DFT results

1. KZnScS3 in Cmcm, (010) surface: DFT (r2SCAN) ionization potential 3.16 eV
2. YTiNbO6 in P21/c, monoclinic, (131) surface plane: DFT (r2SCAN) ionization potential 7.00 eV
3. Cd2OTe in I-42d, tetragonal, (102) surface plane: DFT (r2SCAN) ionization potential 5.41 eV
4. Rb2CO3 in P21/c, monoclinic, (100) surface plane: r2SCAN+rVV10 ionization potential 3.99 eV
5. α-SnO in P4/nmm, (001) surface: r2SCAN+rVV10 ionization potential 4.43 eV [experiment: SnO (P4/nmm): ionisation energy = 4.65 eV (film, p-type, measured in air, photoelectron spectroscopy in air)]
6. Ti2SnO5 in Pmmn, orthorhombic, (001) surface plane: DFT (r2SCAN) ionization potential 4.52 eV
7. InAl2N3 in P63mc, hexagonal, (10-10) surface plane: DFT (r2SCAN) ionization potential 4.73 eV
8. VOCl in Pmmn, orthorhombic, (001) surface plane: r2SCAN+rVV10 ionization potential 6.10 eV
9. Ag2SiS3 in Cmc21, (100) surface: r2SCAN+rVV10 ionization potential 6.04 eV
10. Ca5Sn2 in Cccm, orthorhombic, (131) surface plane: DFT (r2SCAN) ionization potential 2.23 eV
11. K6Na3AlSb4 in P63/mmc, (10-12) surface: r2SCAN+rVV10 ionization potential 2.81 eV
12. ScAl26P27 in F-43m, cubic, (110) surface plane: DFT (r2SCAN) ionization potential 6.04 eV
13. CaGeO3 perovskite in Pnma, orthorhombic, (012) surface plane: DFT (r2SCAN) ionization potential 6.84 eV
14. Cu2MgSnSe4 in I-42m, tetragonal, (001) surface plane: DFT (r2SCAN) ionization potential 5.06 eV
15. Cr2SiO8 in P-3, trigonal, (0001) surface plane, no spin: r2SCAN+rVV10 ionization potential 8.90 eV
16. wurtzite AlN, (10-10) surface plane: r2SCAN+rVV10 ionization potential 5.83 eV [experiment: AlN (P63mc): ionisation energy = 9.5 eV (air-exposed epitaxial film, unchanged after sputter and anneal, synchrotron ARUPS)]
17. Bi2SeS2 in Pnma, orthorhombic, (100) surface plane: DFT (r2SCAN) ionization potential 5.75 eV
18. Mn2Ge3O8 in C2/m, (100) surface: DFT (r2SCAN) ionization potential 4.07 eV
19. orthorhombic ZnSiN2 in Pna21, orthorhombic, (110) surface plane: DFT (r2SCAN) ionization potential 5.04 eV
20. Ga7AlO12 in P-1, triclinic, (110) surface plane: DFT (r2SCAN) ionization potential 7.25 eV
21. CsTlO2 in P63/mmc, hexagonal, (11-21) surface plane: DFT (r2SCAN) ionization potential 3.39 eV
22. Sr2HfO4 in P42/ncm, tetragonal, (001) surface plane: DFT (r2SCAN) ionization potential 4.35 eV
23. Ba2ZnO3 in Pnma, orthorhombic, (013) surface plane: DFT (r2SCAN) ionization potential 3.58 eV
24. Bi3SbTe6 in P21/m, monoclinic, (10-2) surface plane: r2SCAN+D4 ionization potential 5.08 eV